crystal	symmetry	case	theory	remark	result
gold	No. 225	Sc_Au at the (111) intrinsic stacking fault	PBEsol on rescaled r2SCAN geometries (VASP)	not checked against measurements	E_seg at the site nearest the fault plane, negative for binding 0.015 eV; segregation energy at the lowest-energy site near the fault (negative = bound) -0.008 eV
nickel monoaluminide	No. 221	substitutional Sc on the Al sublattice at an anti-phase boundary on (112), with a shift of 1/2[11-1]	RPBE on r2SCAN geometries	not checked against measurements	E_seg at the site nearest the fault plane, negative for binding -0.260 eV
titanium	No. 194	interstitial nitrogen atom at an I₂-type stacking fault on (0001)	PBEsol on r2SCAN geometries	not checked against measurements	ΔE_seg, most favourable site in the fault, negative values favouring segregation -0.105 eV
ruthenium	No. 194	Cr replacing Ru at the peak of the γ-surface path for a 1/3[1-100] displacement on (0001)	PBEsol on r2SCAN geometries	not checked against measurements; this method finds another magnetic state	E_seg at the site nearest the fault plane, negative for binding 0.051 eV
AlN	P63mc	Y on Al's site at the I1 stacking fault on (0001), charge 0	r2SCAN meta-GGA	not checked against measurements	E_seg at the site nearest the fault plane, negative for binding -0.089 eV; change in fault energy per 1% of sites, estimated for a dilute random solid solution 5.1 mJ/m²
gallium phosphide	No. 216	Si replacing P at the coherent twin interface with (111) twin plane, a rotation twin, charge -1	r2SCAN (VASP)	not checked against measurements; uncertain by about 0.005 eV from the potential step across the fault	dopant segregation energy at the site closest to the fault plane, taken from the side of the polar fault with the lower dopant energy, negative values meaning segregation is favored 0.007 eV; minimum segregation energy over sites near the planar fault, for the side of the polar fault on which the defect has the lower energy, negative if bound to the fault -0.002 eV
SiC	P63mc	C on Si's site at the double Shockley stacking fault (6,2) on (0001), 4H polytype, Zhdanov numbers counted towards the Si face, charge 0	HSE06 on r2SCAN geometries (VASP)	not checked against measurements	segregation energy E_seg from a cubic site in the bulk to the site nearest the stacking-fault plane (negative values indicate attraction) 0.008 eV
GaN	P63mc	Al on Ga's site at the inversion domain boundary of the type IDB* on (10-10), charge 0	HSE06 on r2SCAN geometries	not checked against measurements	E_seg at the site nearest the fault plane, negative for binding -0.038 eV; segregation energy at the lowest-energy site near the fault (negative = bound) -0.054 eV
platinum	No. 225	Ge_Pt at the (111) intrinsic stacking fault	r2SCAN meta-GGA	not checked against measurements; a lower structure may be missing; may be too low, as whole planes slid	E_seg at the site nearest the fault plane, negative for binding -0.820 eV
copper	No. 225	Sb replacing Cu at the coherent twin interface with (111) twin plane	RPBE on r2SCAN geometries	not checked against measurements	E_seg at the site nearest the fault plane, negative for binding -0.062 eV
AlAs	F-43m	interstitial Li at the antiphase boundary on (110), after sliding sideways from the ideal structure, charge +1	HSE06 on r2SCAN geometries	not checked against measurements	ΔE_seg, most favourable site in the fault, negative values favouring segregation 0.078 eV; segregation energy at the lowest-energy site near the fault (negative = bound) -0.015 eV
aluminum	No. 225	Te replacing Al at the peak of the γ-surface path for a 1/6[11-2] displacement on (111)	RPBE on r2SCAN geometries	not checked against measurements	E_seg at the site nearest the fault plane, negative for binding -0.231 eV
titanium disilicide	No. 70	substitutional Co on the Ti site at a stacking fault on the (001) plane, with a shift of 1/4[110], axes b < a < c	r2SCAN meta-GGA	not checked against measurements	E_seg at the site nearest the fault plane, negative for binding -0.110 eV; segregation energy at the lowest-energy site near the fault (negative = bound) -0.147 eV
I in place of one N atom in the top plane of the TiN(100) surface	-	I relaxes off the site	RPBE on rescaled rev-vdW-DF2 geometries	the same calculation in rev-vdW-DF2 missed its lab check on pure metals; run without spin, though it may be magnetic; reference state: run without spin, though it may be magnetic	segregation energy ΔE_seg referenced to a like site 4.3 Å beneath the surface (negative values favour this site) -10.74 eV
In substituting for one Si atom at a depth of 2.7 Å in Si-terminated IrSi(011)	-	axes b < a < c	RPBE on rescaled rev-vdW-DF2 geometries	the same calculation in rev-vdW-DF2 missed its lab check on pure metals; reference state: a whole plane shifted sideways, so it may depend on the slab's size	segregation energy ΔE_seg referenced to a like site 4.5 Å beneath the surface (negative values favour this site) -0.17 eV
zinc oxide	No. 186	Ag_Zn at the (10-10) IDB* inversion domain boundary, charge -1	r2SCAN meta-GGA	not checked against measurements	E_seg at the site nearest the fault plane, negative for binding -0.149 eV